Computed values

LDA run on stishovite (SiO2), (100) face, 6.3 Å slab finished: electron affinity χ = 4.27 eV; vs experiment: SiO2 (phase not stated): electron affinity 0.9 eV
r2SCAN run on orthorhombic thallium tantalum sulfide (TlTaS3) [Pnma], (010) face, 5.2 Å slab finished: electron affinity χ = 4.93 eV
r2SCAN run on trigonal gallium aluminum antimonide (Ga2AlSb3) [P3m1], (11-20) face, 8.8 Å slab finished: electron affinity χ = 3.95 eV
HSE06@PBE run on GaAlSbBi, (11-20) slab, ca. 9 Å thick, in the ordered crystal's own setting finished: electron affinity χ = 3.62 eV
BLYP run on M'-YTaO4 [P2/c], (010) surface, 5.4 Å film finished: electron affinity χ = 2.60 eV
optB88-vdW run on rhombohedral ZnSiN2 [R3m], (11-20) face, 6.1 Å slab finished: electron affinity χ = 4.36 eV
HSE06@PBE run on NaCl-type SrS, (001) face, 14.9 Å slab finished: electron affinity χ = 1.76 eV
PBEsol run on orthorhombic magnesium cadmium zinc selenide (MgCdZn3Se5) [Imm2], (100) face, 6.1 Å slab finished: electron affinity χ = 3.93 eV